Computed values

Task: estimate the rev-vdW-DF2 result for the reaction HfH(cyclo[CCHCHCHCH])(Cp)* → HfH(Cp)* + cyclo[CCHCHCHCH]* on Hf/N-terminated HfN(100) (remark: this method puts whole depositions too far uphill).
Answer: reaction energy (each species adsorbed separately) 1.10 eV

Task: estimate the rev-vdW-DF2 result for the reaction H₂* → 2 H* on Al/Rh-terminated RhAl(110) precovered with 4.9 I per nm² (surface cell area 1.01 nm²) (remark: not checked against measurements).
Answer: reaction energy (each species adsorbed separately) -0.50 eV

Task: estimate the PBE0-D3(BJ) on r²SCAN+rVV10 geometries result for the reaction Ge-Se + H2O → Ge-OH + H-Se of one molecule with one Ge-Se bond in amorphous GeSe₂ network (minimum encountered when sampling such bonds) (remark: the same calculation in r2SCAN+rVV10 missed its lab check on reaction energies; a learned potential made the glass).
Answer: reaction energy (from the free gas and the empty glass, negative if favourable) -0.20 eV

Q: What does PBE0-D3(BJ) on r²SCAN+rVV10 geometries give for the reaction Si-N + HCl → Si-Cl + H-N of one molecule with one Si-N bond in amorphous Hf₂Si₂O₅N₂ network (one 1.75 Å Si-N bond singled out for a low TS, attacked Si center bearing 2 O and 2 N, outgoing N attached to 3 Si with its other bonds 110° and 120° from the one that breaks) (remark: the same calculation in r2SCAN+rVV10 missed its lab check on reaction energies; a learned potential made the glass; other bonds change too; the search is unsure in glasses with a metal; the attacked bond doesn't fully break)?
A: The reaction energy (from the free gas and the empty glass, negative if favourable) is 0.33 eV.

Q: What does RPBE//rev-vdW-DF2 give for the reaction CHOH* → CH* + OH* on Al-terminated NiAl(100) (remark: not checked against measurements)?
A: The reaction energy (each species adsorbed separately) is -2.13 eV.

Task: estimate the RPBE//rev-vdW-DF2 result for the surface reaction Mo(NH₃)(PF₃)₄(ads) → Mo(NH₂)(PF₃)₄(ads) + H(ads) on the Mo/N-terminated (001) plane of β-Mo₂N (remark: this method puts whole depositions too far uphill).
Answer: reaction energy (each species adsorbed separately) -0.99 eV

Q: What does rev-vdW-DF2 give for the reaction SiH2I2* → SiHI2* + H* on Ru/Si-terminated CsCl-type RuSi(110) precovered with 6.2 CO per nm² (0.97 nm² cell) (remark: not checked against measurements; it may split as it lands)?
A: The reaction energy (each species adsorbed separately) is -0.48 eV.

Q: What does PBE0-D3(BJ) on r²SCAN+rVV10 geometries give for the reaction Si-N + CH3OH → Si-OCH3 + H-N of one molecule with one Si-N bond in H-containing amorphous SiBCN (8 at.% H, simulated as Si₂₈B₂₄N₅₄C₈H₁₀) (for one representative 1.78 Å Si–N bond, attacked Si coordinated by 4 N, leaving N by 3 Si, at 111° and 122° to the breaking bond) (remark: the same calculation in r2SCAN+rVV10 missed its lab check on reaction energies; the glass is a bond-switching model; this glass's gap and easiest reactions may be those of defects)?
A: The reaction energy (from the free gas and the empty glass, negative if favourable) is 0.39 eV.

Q: What does RPBE//r²SCAN+rVV10 give for the reaction H(g) + F* → HF(g) (abstraction by a radical) at a surface Ge atom on F-covered Ge(001)-2×1 (2.56 nm² cell) (remark: not checked against measurements)?
A: The reaction energy (from the separated reactants to the separated products) is -1.55 eV.

Task: estimate the r²SCAN+rVV10 result for the reaction O-H* + Ti(NMe2)4 → O-Ti(NMe2)3* + HNMe2 (first ligand exchange) on hydroxylated m-ZrO₂(001) surface with 7.5 nm⁻² of bridging OH (1.07 nm² supercell) (remark: not checked against measurements).
Answer: reaction energy (from the separated reactants to the separated products) -1.33 eV, reaction energy (from the separated reactants to the separated products, at the best site found) -2.18 eV, reaction energy (from the separated reactants to the adsorbed products, before desorption) -1.79 eV and desorption energy of the gaseous product 0.46 eV

Task: estimate the RPBE//rev-vdW-DF2 result for the reaction Ti(CH3)2Cp2* + H* → Ti(CH3)Cp2* + CH4* on Si-terminated C49-TiSi2(021) (axes a < c < b) (remark: this method puts whole depositions too far uphill).
Answer: reaction energy (each species adsorbed separately) -0.50 eV

Task: estimate the r²SCAN on r²SCAN+rVV10 geometries result for the reaction Na-O + HF → Na-F + H-O of one molecule with one Na-O bond in amorphous Na2Si2O5 (at one 2.55 Å bond picked for a low transition state, with the attacked Na bonded to 5 O, and the leaving O to 1 Si and 3 Na at angles of 84°, 89° and 161° to the bond) (remark: the same calculation in r2SCAN+rVV10 missed its lab check on reaction energies; a learned potential made the glass; other bonds change too; the search is unsure in glasses with a metal; the molecule falls apart with no barrier; the attacked bond doesn't fully break).
Answer: reaction energy (from the free gas and the empty glass, negative if favourable) -1.69 eV

Task: estimate the optB88-vdW//rev-vdW-DF2 result for the reaction Al(CH3CH(CH2)CH3)Cl2* → AlCl2* + CH3CH(CH2)CH3* on Al-terminated D023-ZrAl3(110) (remark: this method puts whole depositions too far uphill).
Answer: reaction energy (each species adsorbed separately) 0.34 eV

Q: What does rev-vdW-DF2 give for the dissociation of adsorbed SiH into adsorbed H and Si on Pt(111) (remark: not checked against measurements)?
A: The reaction energy (each species adsorbed separately) is -0.02 eV.

Q: What does rev-vdW-DF2 give for the reaction Mo(OH)Cl4* → MoOCl4* + H* on Si-terminated Mo5Si3(110) (remark: this method puts whole depositions too far uphill)?
A: The reaction energy (each species adsorbed separately) is -0.16 eV.

Q: What does optB88-vdW//rev-vdW-DF2 give for the reaction Al(C2H5)2(acac)* → Al(C2H5)(acac)* + C2H5* on Al/Cu-terminated θ-CuAl2(101) (acac: acetylacetonate) (remark: this method puts whole depositions too far uphill)?
A: The reaction energy (each species adsorbed separately) is -0.53 eV.

Q: What does rev-vdW-DF2 give for conversion of the ring species cyclo[C(CH₃)CH(O)CHCCH]* to cyclo[C(CH₃)CCCHCH(O)]* with release of H* onto Ir(100) (remark: not checked against measurements)?
A: The reaction energy (each species adsorbed separately) is -0.09 eV.

Q: What does r²SCAN on r²SCAN+rVV10 geometries give for the reaction Si-Si + HBr → Si-Br + H-Si of one molecule with one Si-Si bond in hydrogenated amorphous silicon carbide (a-SiC:H, 42 at.% H, Si₄₀C₄₄H₆₀ cell) (minimum encountered when sampling such bonds) (remark: the same calculation in r2SCAN+rVV10 missed its lab check on reaction energies; the glass is a bond-switching model)?
A: The reaction energy (from the free gas and the empty glass, negative if favourable) is -0.08 eV.

Q: What does rev-vdW-DF2 give for CHCHCHCCHCH(ads) → CHCHCCHCHC(ads) + H(ads) on the Rh(100) surface (remark: not checked against measurements)?
A: The reaction energy (each species adsorbed separately) is -0.16 eV.

Task: estimate the r²SCAN+rVV10//rev-vdW-DF2 result for the surface reaction BHN(C(CH₃)(NCH₃))(CH₃)(ads) → Me-amd(ads) + BH(ads) on Ru(101̄1) (Me-amd: N,N'-dimethylacetamidinate) (remark: not checked against measurements).
Answer: reaction energy (each species adsorbed separately) -0.17 eV

Q: What does RPBE//r²SCAN+rVV10 give for the ligand transfer F* + TiCl4 → Cl* + TiFCl3, which hands Cl to the added Zn atom (originally bonded to 5 F) on ZnF₂(110) + 1 ZnF₂ unit (1.65 nm² surface cell) (remark: not checked against measurements; the product has a lower form)?
A: The reaction energy (from the separated reactants to the separated products) is -0.84 eV and the desorption energy of the gaseous product is -0.38 eV.

Q: What does r²SCAN+rVV10 give for the reaction I* + H* → HI(g) (recombinative desorption) at an adatom and the nearest rest atom (Ge-I and Sn-H) on otherwise adsorbate-free Ge(111)-2×2 with adatoms (1.66 nm² surface cell) (remark: not checked against measurements)?
A: The reaction energy (to the separated products) is 1.33 eV, the reaction energy (to the adsorbed products, before desorption) is 0.98 eV and the desorption energy of the gaseous product is 0.35 eV.

Task: estimate the rev-vdW-DF2//r²SCAN+rVV10 result for the etch step (*O)SiF3 + HF(g) + HF(g) → *OH + HF(g) + SiF4(g) (HF breaking the last Si-O back bond, with a second HF as the proton's relay; once the site has reacted with 2 HF; the site also has a dative bond to *NH2) on amorphous Si₂N₂O surface bearing 1.7 NH₂ groups, 3.4 OH groups and 3.4 NH groups per square nanometer (the Si whose 1.77 Å bond is severed, initially bonded to F (1.64, 1.64, 1.67 Å), N (1.75 Å) and O (1.77 Å), simulation cell of 1.18 nm²) (remark: not checked against measurements; its edge-sharing tetrahedra may be unusually reactive; one patch of a glass that a learned potential made; one site of one small amorphous model; the reference surface relaxed to a lower form; the surface is metastable, as it has a lower form).
Answer: reaction energy (from the separated reactants to the separated products) -0.32 eV

Q: What does HSE06-D3(BJ)//r²SCAN+rVV10 give for the etch step (*Cl)2(*O)2(*OH)3YCl → the surface without it + YCl3(g) (YCl3 leaving; once the site has reacted with 3 HCl) on clean bixbyite Y₂O₃(111) surface (1.94 nm² surface cell) (remark: not checked against measurements; it's only for a move to another site)?
A: The reaction energy (to the adsorbed products, before desorption) is 1.65 eV.

Q: What does optB88-vdW//rev-vdW-DF2 give for the decomposition of chemisorbed or physisorbed CH₂CHCCH to surface-bound CH₂CHCC and H on Si/Ti-terminated Ti₅Si₃(0001) (remark: not checked against measurements; the program warned about an electronic state)?
A: The reaction energy (each species adsorbed separately) is -0.42 eV.

Q: What does RPBE//rev-vdW-DF2 give for SiIOH(ads) → SiOH(ads) + I(ads) on tetragonal MoSi₂(110) (Mo/Si termination) (remark: not checked against measurements)?
A: The reaction energy (each species adsorbed separately) is -0.25 eV.

Task: estimate the RPBE//rev-vdW-DF2 result for the reaction Co(Me-amd)2* + O* → Co(Me-amd)* + CH3NC(CH3)(O)NCH3* on Co(0001) (Me-amd: N,N'-dimethylacetamidinate) (remark: this method puts whole depositions too far uphill).
Answer: reaction energy (each species adsorbed separately) 0.88 eV

Task: estimate the r²SCAN+rVV10 result for the etch step (*N)SiF3 + HF(g) → *NH + SiF4(g) (HF breaking the last Si-N back bond, with a neighbouring group of the surface as the proton's relay; once the site has reacted with 2 HF; the site also has a dative bond to *NH2) on amorphous Si3N4 with 4.3 NH2 and 4.3 NH per nm² (at the Si that starts bonded to F at 1.61, F at 1.61, F at 1.63, N at 1.73 and N at 2.15 Å, whose 1.73 Å bond breaks, 1.16 nm² cell) (remark: not checked against measurements; its edge-sharing tetrahedra may be unusually reactive; one patch of a glass that a learned potential made; one site of one small amorphous model; the surface is metastable, as it has a lower form).
Answer: reaction energy (from the separated reactants to the separated products) -0.49 eV, reaction energy (from the separated reactants to the adsorbed products, before desorption) -1.18 eV and desorption energy of the gaseous product 0.69 eV

Q: What does r²SCAN+rVV10//rev-vdW-DF2 give for NH₃* + O* → NH₂* + OH* over Al/Cu-terminated η2-CuAl(001), axes labelled so that b < c < a (remark: not checked against measurements)?
A: The reaction energy (each species adsorbed separately) is -0.28 eV.

Q: What does RPBE//rev-vdW-DF2 give for the surface reaction Al(C₂H₅)₃Cl* + RuCl₃* ⟶ Al(C₂H₅)₂Cl* + Ru(C₂H₅)Cl₃* on the Al/Ru-terminated RuAl(110) slab (remark: this method puts whole depositions too far uphill; a bond is so stretched that an adsorbate may be little more than its pieces)?
A: The reaction energy (each species adsorbed separately) is -1.50 eV.

Task: estimate the r²SCAN+rVV10 result for the reaction Ga-O + HF → Ga-F + H-O of one molecule with one Ga-O bond in amorphous Ga₂O₃ network (for cleavage of one 1.79 Å bond selected for a low transition-state energy, where the attacked Ga has 4 O neighbors and the departing O has 2 Ga neighbors, with an Ga–O–Ga angle of 103°) (remark: this method missed its lab check on reaction energies; a learned potential made the glass; other bonds change too; the search is unsure in glasses with a metal; the molecule falls apart with next to no barrier; the attacked bond doesn't fully break).
Answer: reaction energy (from the free gas and the empty glass, negative if favourable) -1.58 eV

Task: estimate the RPBE//r²SCAN+rVV10 result for the reaction PH2* → PH* + H* (decomposition of an adsorbed fragment; the group's H moves to a surface Sb atom that is three or more bonds from its site, and its P atom bonds to a surface Ga atom that is two bonds from its site) at two bonded surface atoms (Ga-PH2 and Sb-H) on GaSb (110) surface, otherwise clean (1.58 nm² surface cell) (remark: not checked against measurements; the surface rearranged as it relaxed).
Answer: reaction energy 1.54 eV and reaction energy (to the product, at the best site found) 0.70 eV